{"formula": "bare TiN(100)", "case": "reaction HBpin → B(pin)* + H* (HBpin = pinacolborane), 1.16 nm² cell", "xc": "r2SCAN+rVV10", "remark": "this method missed its lab check on barriers", "activation energy Ea referenced to the adsorbed state [eV]": 1.41, "transition-state energy relative to the separated reactants [eV]": -0.37}
{"formula": "AlHBr2 adsorbed on Al-terminated γ-TiAl(110)", "xc": "r2SCAN+rVV10//rev-vdW-DF2", "remark": "the same calculation in rev-vdW-DF2 missed its lab check on binding energies; the slab's lower magnetic state isn't used", "harmonic ΔG_ads at 200 °C, 10 Pa [eV]": -0.98, "harmonic ΔG_ads at 300 °C, 10 Pa [eV]": -0.71, "harmonic ΔG_ads at 400 °C, 10 Pa [eV]": -0.45}
{"formula": "Br–H bond cleavage (HBr* → Br* + H*) on the Si termination of hexagonal MoSi2(10-11)", "xc": "RPBE//rev-vdW-DF2", "ETS − EIS, with the adsorbed reactant as initial state [eV]": 0.17, "TS energy vs. gas-phase reactant [eV]": 0.21}
{"formula": "low-density amorphous InGaZnO4 (5.24 g/cm³)", "case": "O atom (neighbours Zn at 1.84 Å (which has 3 O), Ga at 1.86 Å (4 O), Zn at 1.90 Å (4 O); 3.05 Å from the defect) at an O vacancy (charge +2; the missing O was bonded to 2 Ga and 1 Zn; nearest metals Zn at 2.8 Å, Ga at 3.0 Å, Ga at 3.1 Å, Ga at 3.1 Å and Zn at 3.1 Å), 1 eV broadening, energies calibrated against the measured ZnO peak", "xc": "LAK with a full core hole on r2SCAN geometries", "remark": "not checked against measurements; a learned potential made the glass; includes a lasting rearrangement of the glass", "oxygen K-edge photoabsorption cross section at peak 1 of 3 [Mb]": 1.07, "O K-edge absorption cross section at the 2nd of 3 peaks [Mb]": 0.73, "absolute height of the 3rd of 3 oxygen K-edge absorption peaks [Mb]": 0.47}
{"formula": "3C-SiC (space group F-43m) doped with 1.5×10²¹ cm⁻³ As occupying 3.12% of the Si sites", "case": "neutral dopants in a periodic supercell, undoped r2SCAN lattice parameters, without SOC", "xc": "HSE06 on r2SCAN geometries", "remark": "not checked against measurements", "v_doped/v_undoped (band velocity at the Fermi surface, supercell folding corrected)": 1, "spectral weight retained by the unfolded band at EF [%]": 99, "proportion of the band's wavefunction weight on As sites at E = EF [%]": 4.3, "percentage contribution of the replaced atom to the undoped band at the Fermi level [%]": 2.2}
{"formula": "clean ruthenium (0001) surface", "case": "reaction Ru(dmbd)(CO)3 → Ru(dmbd)(CO)2* + CO* (Ru(dmbd)(CO)3 = tricarbonyl(2,3-dimethylbutadiene)ruthenium) at a full inhibitor layer of butanal (bound by butanal → C4H7O* + ½ H2; 3.8 per nm²), less one molecule per cell,, 10 Pa gas pressure, 1.57 nm² cell", "xc": "transition-state theory on optB88-vdW//r2SCAN+rVV10", "remark": "not checked against measurements; a higher saddle may lie on the way; an unconfirmed saddle; the inhibitors move aside, over an unknown barrier; the rate leaves out the wait in a deeper state, so may be far too fast; with estimated vibrations", "log10 of the site-normalised net rate (s⁻¹) at 150 °C, parallel reactions not considered": 4.2, "log10 of the site-normalised net rate (s⁻¹) at 250 °C, parallel reactions not considered": 4.1, "log10 of the site-normalised net rate (s⁻¹) at 350 °C, parallel reactions not considered": 4.0}
{"formula": "Zr(CH2)(CH3) adsorbed on Si-terminated ZrSi2(021) (axes c < a < b)", "xc": "optB88-vdW//rev-vdW-DF2", "remark": "the same calculation in rev-vdW-DF2 missed its lab check", "E_f [reference phases: Zr(s), CH4(g), H2(g)] [eV]": -0.07}
{"formula": "bulk crystalline CuCl2", "sg": "C2/m", "case": "etch reaction CuCl2(s) + 2 CH3CN(g) → CuCl2(CH3CN)2(g)", "xc": "rev-vdW-DF2//r2SCAN+rVV10", "remark": "only r2SCAN+rVV10 has a lab check's verdict", "overall reaction energy, normalized per atom removed [eV]": 0.48}
{"formula": "an O vacancy near the interface of SiO2 on Si0.5Ge0.5(001) strained to Si", "case": "0.9 Å into the Si0.5Ge0.5 from interface 1, total charge 0, reaction: Si-Si + H2 → Si-H + H-Si", "xc": "HSE06 + transition-state theory with a kT/h prefactor", "remark": "one path at one site in one model; not checked against measurements", "common logarithm of the zero-point-corrected back-reaction rate in s⁻¹ at 125 °C": -12.4, "common logarithm of the zero-point-corrected back-reaction rate in s⁻¹ at 400 °C": -1.8}
{"formula": "amorphous SiO2 with 4.1 OH/nm²", "case": "inhibitor layer of pinacolborane (bound by HBpin + H* → BC6H12O2* + H2), 1.45 nm² periodic slab, molecular surface concentration 0.7 nm⁻²", "xc": "r2SCAN+rVV10", "remark": "one patch of a glass that a learned potential made; sensitive to the site; the slab has a lower form; this layer may not form", "mean B-O bond length to the surface [Å]": 1.36, "mean fragment charge (Bader) for the largest adsorbed piece of a molecule [e]": 0.87, "change in the cell's dipole moment from the uninhibited surface (positive if its positive end points outward) [e Å]": 0.11}
{"formula": "CrB-type strontium monosilicide", "sg": "Cmcm, no. 63", "case": "relaxed using the r2SCAN functional, c the shortest axis and b the longest", "xc": "DFT (r2SCAN)", "ρ₀λ product along a (constant mean free path approximation) [×10⁻¹⁶ Ω m²]": 50.0, "(ρ₀λ)_b, constant mean free path [×10⁻¹⁶ Ω m²]": 90.4, "ρλ along the c axis at constant λ [×10⁻¹⁶ Ω m²]": 27.7, "resistivity × mean free path (constant MFP, based on direction-averaged conductivity) [×10⁻¹⁶ Ω m²]": 44.7}
{"formula": "gas-phase reaction GaH2(iBu) → GaH3 + Me2C=CH2", "xc": "PBE0-D3(BJ)", "remark": "not checked against measurements", "298 K reaction enthalpy [kJ/mol]": 102.6, "molar reaction entropy Δ_rS_m at 298 K and 1 bar [J/(mol K)]": 144}